Simulation summary

When the reaction BCl3 → BCl2* + Cl* (dissociative adsorption) on bare Si(100), with buckled dimers (p(2×2)) (1.18 nm² cell) is calculated with r²SCAN+rVV10 (remark: its k-points omit Γ, so the gap may be too wide), the top of the slab's occupied states referenced to vacuum before the step is -5.35 eV and the vacuum-referenced LUMO level of the slab prior to the reaction is -4.91 eV.
When the reaction O-H* + AlMe2(OiPr) → O-AlMe2* + iPrOH (first ligand exchange) on hydroxylated α-Al2O3(0001), with 15.3 bridging OH per nm² (1.37 nm² cell) is calculated with r²SCAN+rVV10, the slab HOMO energy vs. vacuum after reaction (any gas-phase product removed) is -6.04 eV, the vacuum-referenced LUMO level of the slab after the step and desorption of any gaseous product is -0.93 eV and the difference in surface-normal dipole per cell, reacted surface without any gaseous product minus the step's starting surface (positive towards the vacuum) is -0.53 e Å.
When the etch step (*N)2SiF2 + HCl(g) → (*N)SiClF2 + *NH (HCl breaking the Si-N back bond; once the site has reacted with 1 HF; the site also has a dative bond to *NH) on Si3N4 (amorphous, surface NH2: 4.3 nm⁻², surface NH: 4.3 nm⁻²) (at the Si that starts bonded to F at 1.64, F at 1.68, N at 1.86, N at 1.96 and N at 1.97 Å, whose 1.86 Å bond breaks, 1.16 nm² cell) is calculated with r²SCAN+rVV10 (remark: one patch of a glass that a learned potential made; one site of one small amorphous model; the surface is metastable, as it has a lower form), the highest occupied orbital energy of the initial slab on the absolute vacuum scale is -5.22 eV and the E_LUMO − E_vac of the slab before reaction is -1.50 eV.
When the etch step (*Ge)(*Si)SiH2 + H(g) → (*Ge)SiH3 + *Si• (H• breaking the Si-Si back bond; once the site has reacted with 1 H2) on hydrogen-passivated Si0.5Ge0.5(100)-2×1 surface with a single H bonded to every dimer atom (at a site with one Si that starts bonded to H at 1.49, H at 1.49, Si at 2.35 and Ge at 2.39 Å, whose 2.35 Å bond breaks, 1.22 nm² cell) is calculated with r²SCAN+rVV10 (remark: its k-points omit Γ, so the gap may be too wide; one random arrangement of the alloy), the highest occupied orbital energy of the initial slab on the absolute vacuum scale is -5.06 eV and the E_LUMO − E_vac of the slab before reaction is -3.32 eV.
We ran r²SCAN+rVV10 on the etch step *NH + HBr(g) → Br (on 1 Ga) + *NH-H (HBr splitting its H-Br bond; once the site has reacted with 1 HBr) on bare (10-10) surface of GaN (0.99 nm² cell) and found that its highest occupied orbital energy of the initial slab on the absolute vacuum scale is -6.33 eV, its E_LUMO − E_vac of the slab before reaction is -4.34 eV and its change in the slab's outward dipole per simulation cell on going from the unreacted surface to the saddle point is 0.08 e Å.
When a neutral Sn atom on Si's site in clean Si(001)-2×1, with its top layer of P (2.36 nm² cell) is calculated with r²SCAN+rVV10 (remark: its k-points omit Γ, so the gap may be too wide), the highest occupied level of the slab (with Sn in the fourth atomic layer (between the dimer rows), relative to vacuum) is -5.82 eV, the lowest unoccupied level of the slab (with Sn in the fourth atomic layer (between the dimer rows), relative to vacuum) is -4.64 eV, the highest occupied level of the slab (with Sn in the fourth atomic layer (under a dimer row), relative to vacuum) is -5.83 eV and the lowest unoccupied level of the slab (with Sn in the fourth atomic layer (under a dimer row), relative to vacuum) is -4.63 eV.
When an inhibitor layer of ethanol (bound by EtOH + OH* → C2H5O* + H2O) on amorphous TiO2 with 4.1 OH per nm² (1.46 nm² cell, 0.7 molecules per nm²) is calculated with r²SCAN+rVV10 (remark: one patch of a glass that a learned potential made; sensitive to the site), the slab HOMO energy vs. vacuum is -7.45 eV and the lowest unoccupied level of the slab relative to vacuum is -4.49 eV.
When a full inhibitor layer of butanethiol (bound by BuSH + NH2* → C4H9S* + NH3) on monoclinic HfO2(001) (aminated, bridging NH2: 3.8 nm⁻², bridging OH: 3.8 nm⁻²) (1.06 nm² cell, 3.8 molecules per nm²) is calculated with r²SCAN+rVV10 (remark: the slab has a lower form), the slab HOMO energy vs. vacuum is -6.04 eV and the lowest unoccupied level of the slab relative to vacuum is -2.59 eV.
We ran r²SCAN+rVV10 on the reaction O-SiH2(NHtBu)* + H → O-SiH(NHtBu)* + H2 (hydrogen abstraction by a radical; following O-H* + SiH2(NHtBu)2 → O-SiH2(NHtBu)* + tBuNH2; the grafted Si is bonded to one O of the surface) on α-cristobalite SiO2(101) with 4.9 single silanols per nm² (1.63 nm² cell) and found that its top of the slab's occupied states referenced to vacuum before the step is -6.45 eV, its vacuum-referenced LUMO level of the slab prior to the reaction is -1.18 eV, its slab HOMO energy vs. vacuum after reaction (any gas-phase product removed) is -4.89 eV and its vacuum-referenced LUMO level of the slab after the step and desorption of any gaseous product is -2.57 eV.
We ran HSE06-D3(BJ)//r²SCAN+rVV10 on NiCl2(10-14) with a single NiCl2 unit added (1.44 nm² cell) and found that its highest occupied state of the slab relative to the vacuum level is -8.11 eV and its LUMO energy of the slab with respect to the vacuum level is -4.64 eV.
When the etch step CH2F2(g) → CH2F (on 1 O and 1 Zn) + F (on 1 Zn) (CH2F2 breaking its C-F bond) on clean wurtzite ZnO(10-10) surface (1.34 nm² cell) is calculated with r²SCAN+rVV10, the highest occupied orbital energy of the initial slab on the absolute vacuum scale is -5.91 eV, the E_LUMO − E_vac of the slab before reaction is -4.68 eV and the change in the slab's outward dipole per simulation cell on going from the unreacted surface to the saddle point is -0.13 e Å.
When the etch step CF4(g) → CF3 (on 1 O) + F (on 1 Ga and 1 Zn) (CF4 breaking its C-F bond) on amorphous InGaZnO4 (bare surface) (1.16 nm² cell) is calculated with r²SCAN+rVV10 (remark: one patch of a glass that a learned potential made), the highest occupied orbital energy of the initial slab on the absolute vacuum scale is -7.24 eV, the E_LUMO − E_vac of the slab before reaction is -5.32 eV and the change in the slab's outward dipole per simulation cell on going from the unreacted surface to the saddle point is 0.46 e Å.
When an inhibitor layer of (dimethylamino)trimethylsilane (bound by SiMe3(NMe2) + H* → SiC3H9* + C2H7N) on amorphous Si2N2O surface terminated with 1.7 NH2, 3.4 OH and 3.4 NH groups per nm² (1.18 nm² cell, 0.8 molecules per nm²) is calculated with r²SCAN+rVV10 (remark: one patch of a glass that a learned potential made; the slab has a lower form), the slab HOMO energy vs. vacuum is -5.29 eV and the lowest unoccupied level of the slab relative to vacuum is -0.87 eV.
When a neutral Sn atom on Si's site in hydrogen-terminated Si(001)-2×1 surface (2.36 nm² cell) is calculated with r²SCAN+rVV10 (remark: its k-points omit Γ, so the gap may be too wide), the highest occupied level of the slab (with Sn in the sixth atomic layer, relative to vacuum) is -5.01 eV, the lowest unoccupied level of the slab (with Sn in the sixth atomic layer, relative to vacuum) is -3.66 eV, the highest occupied level of the slab (with Sn in the ninth atomic layer, relative to vacuum) is -5.01 eV and the lowest unoccupied level of the slab (with Sn in the ninth atomic layer, relative to vacuum) is -3.66 eV.
We ran r²SCAN+rVV10 on hydroxylated (-111)-oriented monoclinic ZrO2 with 4.5 bridging OH nm⁻², plus 4.5 adsorbed HCl nm⁻² (1.33 nm² cell) (remark: a rebuilt layer, which a real surface needn't reach) and found that its highest occupied state of the slab relative to the vacuum level is -7.70 eV and its LUMO energy of the slab with respect to the vacuum level is -3.80 eV.
When Ge(100) slab with O surface coverage of 18.8 atoms per square nanometre, built from the bare p(2×2) surface with buckled dimers (1.28 nm² cell) is calculated with HSE06//r²SCAN+rVV10 (remark: a rebuilt layer, which a real surface needn't reach; r2SCAN+rVV10 missed its lab check on level shifts), the highest occupied state of the slab relative to the vacuum level is -6.36 eV and the LUMO energy of the slab with respect to the vacuum level is -4.47 eV.
When a neutral N atom on Si's site in H-covered Si(001)-2×1 (2.36 nm² cell) is calculated with r²SCAN+rVV10 (remark: includes a rearrangement of the surface; its k-points omit Γ, so the gap may be too wide), the highest occupied level of the slab (with N in the top atomic layer, relative to vacuum) is -3.82 eV, the lowest unoccupied level of the slab (with N in the top atomic layer, relative to vacuum) is -3.60 eV, the highest occupied level of the slab (with N in the third atomic layer (between the dimer rows), relative to vacuum) is -5.02 eV and the lowest unoccupied level of the slab (with N in the third atomic layer (between the dimer rows), relative to vacuum) is -4.03 eV.
We ran r²SCAN+rVV10 on the reaction H(g) + F* → HF(g) (abstraction by a radical) at a surface C atom on (000-1) surface of 4H-SiC with H adsorbed on the remaining sites (a neighbouring C bears H, 0.98 nm² cell) (remark: its k-points omit Γ, so the gap may be too wide) and found that its top of the slab's occupied states referenced to vacuum before the step is -4.59 eV, its vacuum-referenced LUMO level of the slab prior to the reaction is -1.41 eV and its slab HOMO energy vs. vacuum after reaction (any gas-phase product removed) is -4.28 eV.
We ran r²SCAN+rVV10 on the etch step HBr(g) → Br (on 1 Ga) + H (on 1 OH) (HBr splitting its H-Br bond, starting over Ga and O) on hydroxylated β-Ga2O3(010), with 5.8 terminal OH and 5.8 bridging OH per nm² (1.37 nm² cell) and found that its highest occupied orbital energy of the initial slab on the absolute vacuum scale is -6.92 eV, its E_LUMO − E_vac of the slab before reaction is -3.52 eV and its change Δp in the outward component of the cell's electric dipole moment from the starting surface to the final state with products adsorbed is -0.13 e Å.
When bare CaO(100) (1.37 nm² cell) is calculated with r²SCAN+rVV10, the highest occupied state of the slab relative to the vacuum level is -4.25 eV and the LUMO energy of the slab with respect to the vacuum level is -0.92 eV.
We ran HSE06//r²SCAN+rVV10 on 1L-MoS2 after adsorption of 5.7 O/nm² (1.40 nm² cell) (remark: a rebuilt layer, which a real surface needn't reach) and found that its highest occupied state of the slab relative to the vacuum level is -7.83 eV and its LUMO energy of the slab with respect to the vacuum level is -6.83 eV.
When O-covered diamond(100) at 7.9 O atoms/nm², starting from the clean (2×1) symmetric-dimer surface (1.01 nm² cell) is calculated with r²SCAN+rVV10 (remark: a rebuilt layer, which a real surface needn't reach; r2SCAN+rVV10's magnetism here may be an artefact; this method missed its lab check on level shifts), the highest occupied state of the slab relative to the vacuum level is -7.63 eV and the LUMO energy of the slab with respect to the vacuum level is -4.98 eV.